Calculated properties

- (2×1)-reconstructed Si(100) surface with each dimer atom capped by a single I, etch step (*Si)2(*SiI)SiI + NH3(g) → (*Si)2(*SiI)Si(NH2) + HI(g) (NH3 replacing I), periodic slab with a lateral area of 1.18 nm²: r²SCAN+rVV10 (remark: includes the strain of a crowded layer; its k-points omit Γ, so the gap may be too wide) slab HOMO energy vs. vacuum before the reaction step -5.53 eV, lowest unoccupied orbital energy of the initial slab on the absolute vacuum scale -4.13 eV, highest occupied orbital energy ε_HOMO of the slab relative to E_vac (post-step, any volatile product removed) -5.42 eV, vacuum-referenced energy of the slab's lowest unoccupied state after reaction and desorption of any volatile product -4.03 eV
- the gas-phase oxidative addition IrH(PF3)3 + CH4 → IrH2(CH3)(PF3)3: ωB97X-D3(BJ) distance in the product between the formerly bonded C and H atoms 2.58 Å, C–H Mayer bond order in the product (broken bond) 0.04, new Ir–C bond length in the product 2.17 Å, MBO of the newly formed Ir–C bond in the product 0.78, new Ir–H bond length in the product 1.62 Å, MBO of the newly formed Ir–H bond in the product 0.78
- first transition state in the aqueous cleavage of the Si-N bond of Si(NHSiH3)2F-NHSiH3 (a cluster model of silicon nitride) by acetic acid, 3 further explicit waters, etchant at 1 mol/L, associative path; at this point: Si-O forms: ωB97M-V/SMD//B3LYP-D4 Wiberg bond index (WBI) for the Si-N bond to the departing group 0.58, central Si atomic charge (IAO) 1.84 e, IAO-derived partial atomic charge on the N being displaced -0.99 e, Wiberg index of the developing Si···O bond 0.10
- amorphous GaZnO_x (Ga/Zn = 2/1), O atom (neighbours Ga at 1.82 Å (which has 4 O), Ga at 1.94 Å (4 O), Ga at 1.95 Å (4 O); 1.69 Å from the defect) at an O vacancy (charge +2; the missing O was bonded to 2 Ga and 1 Zn; nearest metals Ga at 1.9 Å, Ga at 2.1 Å, Zn at 2.5 Å, Ga at 3.4 Å and Ga at 3.5 Å): r²SCAN with half a core hole (remark: such values missed their lab check; a learned potential made the glass) O K-edge absorption onset shift relative to the same atom without the defect 0.71 eV, change in oxygen K-edge X-ray absorption centroid energy from that of the same atom without the defect -0.69 eV
- the reaction SiH2I2* → SiHI2* + H* on Co/Si-terminated CoSi(100) precovered with 0.6 iPr-dad per nm², 1.56 nm² cell, iPr-dad: 1,4-diisopropyl-1,4-diazabutadiene: rev-vdW-DF2 (remark: this method missed its lab check on clean surfaces' barriers) E_TS − E(gas-phase reactant) -2.37 eV
- zircon-type ZrSiO₄, Ca-on-Zr substitution (CaZr): DD-RSH-CAM (remark: a charge may not be stable) E(0/−) - E_VBM 1.96 eV, E_CBM - E(0/−) 6.03 eV, E(−/2−) - E_VBM 1.97 eV, E_CBM - E(−/2−) 6.02 eV
- wurtzite ZnO (space group P63mc), As on O's site, net spin 1 μB at charge 0 and 0 μB at charge -1: DD-r²SCAN + one-dimensional multiphonon theory with HSE06 coupling (remark: other routes probably dominate; such values missed their lab check badly, and real capture can be far faster) direct multiphonon-emission cross section for conduction-band electron capture at 300 K, q = 0 1.2e-17 cm²
- gaseous Ga(tBu), name: (tert-butyl)gallium: binary-encounter-Bethe (BEB) theory on G0W0 levels//ωB97X-D3(BJ) (remark: not checked against measurements) electron-impact ionization rate constant (Maxwellian EEDF, T_e = 2 eV) 9.4e-16 m³/s, electron-impact ionization rate constant (Maxwellian EEDF, T_e = 3 eV) 5.3e-15 m³/s, electron-impact ionization rate constant (Maxwellian EEDF, T_e = 5 eV) 2.7e-14 m³/s, electron-impact ionization rate constant (Maxwellian EEDF, T_e = 10 eV) 1.2e-13 m³/s
- antimony atom replacing sulfur in a free-standing 1T-ZrS₂ monolayer: hybrid DFT (HSE06) (remark: such sites, shapes and spins missed their lab check) net magnetic moment from spin at q = +2 1 Bohr magnetons, nearest-neighbor distance of the Sb atom (to S) in the +2 charge state 2.51 Å, Bader charge of the Sb atom in charge state +2 0.21 e, net magnetic moment from spin at q = +1 0.0 Bohr magnetons, nearest-neighbor distance of the Sb atom (to S) in the +1 charge state 2.57 Å, Bader charge of the Sb atom in charge state +1 -0.13 e
- amorphous GaZnO_x (Ga/Zn = 5/1), O atom (bonded to 2 Ga and 1 Zn; 3.86 Å from the defect) at interstitial H (charge -1; as H on metal; nearest metals Zn at 1.6 Å, Ga at 1.7 Å, Ga at 3.0 Å, Ga at 3.1 Å and Ga at 3.6 Å): DFT (r2SCAN) (remark: not checked against measurements; a learned potential made the glass; usually not the lowest form at this charge; without the cell's charged background, about 0.2 eV higher per unit of positive charge; with the core hole its sign may differ) initial-state chemical shift of the O 1s binding energy from its mean in the defect-free film -0.54 eV, change in the atom's initial-state O 1s binding energy on introducing the defect 0.04 eV
- wurtzite AlN (space group P63mc), Sc on Al's site next to Si on Al's site, charge -1, C1 symmetry, atom: the defect's Si, with 3 N, 1 Al and 1 Sc as neighbours: DFT (r2SCAN) on-site IFC along the stiffest principal axis (rest of the lattice fixed) 31.1 eV/Å², middle eigenvalue of the on-site force-constant matrix with all other atoms held fixed 25.5 eV/Å², minimum principal value of the onsite force-constant tensor Φ_ii (all other atoms clamped) 11.8 eV/Å²
- a 3-atom Ti cluster on monolayer MoTe2, lowest form found, unreacted with the surface: r²SCAN+rVV10 (remark: this method missed its lab check) average adatom–adatom binding energy per atom of the cluster, isolated-adatom reference (positive = attractive) 0.83 eV, E_detach (one atom to an isolated adatom) 1.69 eV, ΔE per atom relative to bulk metal 2.23 eV, E_bind per atom, free-atom reference (positive = stable) 2.64 eV
- amorphous InGaO_x (In/Ga = 2/1), O atom (bonded to 3 In and 1 Ga at 1.90 to 2.42 Å), defect-free, melt-quenched sample 5: HSE06 on r²SCAN geometries (remark: such values missed their lab check; a learned potential made the glass) ¹⁷O quadrupole coupling constant (C_Q) -3.60 MHz
- clean (-111)-oriented slab of monoclinic HfO₂, ligand transfer O* + BBr3 → O-BBr2* + Br*, which hands Br to a top Hf atom (originally bonded to 6 O), lateral cell area of 1.31 nm²: transition-state theory on rev-vdW-DF2//r²SCAN+rVV10 (remark: not checked against measurements; a higher saddle may lie on the way; the saddle covers only a later part of the step) log10 of the rate constant (s⁻¹) from the adsorbed state at 150 °C 9.2, log10 of the rate constant (s⁻¹) from the adsorbed state at 250 °C 9.9, log10 of the rate constant (s⁻¹) from the adsorbed state at 350 °C 10.3
- Pt(CH3)2Cp adsorbed on Pt(111): r²SCAN+rVV10//rev-vdW-DF2 (remark: the same calculation in rev-vdW-DF2 missed its lab check; an adsorbate's ring lies on the surface, and has nearly left its metal) formation energy relative to Pt(s), CH₄(g) and H₂(g) 5.98 eV
- a-InGaZnO (In:Ga:Zn = 4:2:3), O atom (neighbours Zn at 1.94 Å (which has 4 O), Zn at 2.06 Å (4 O), In at 2.15 Å (5 O), In at 2.21 Å (5 O)), quenched, defect-free, sample ID 5, 1 eV broadening applied, energy calibrant: measured ZnO peak: r²SCAN with a full core hole (remark: not checked against measurements; a learned potential made the glass) peak absorption cross section at the oxygen K edge (1st peak out of 5) 0.81 Mb, cross section at the 2nd of 5 maxima in the O K-edge NEXAFS 0.91 Mb, O K-edge XAS peak height (absolute cross section, 3rd of 5 peaks) 0.87 Mb, oxygen K-edge X-ray absorption cross section at peak 4 of 5 0.43 Mb, oxygen K-edge X-ray absorption cross section at peak 5 of 5 0.47 Mb